Formula & Space group & Functional & Remark & top zone-centre optical mode [cm-1] \\
\hline
orthorhombic YNiB2 & No. 38 & MACE-MPA-0 (machine-learned potential) & without LO-TO splitting & 903 \\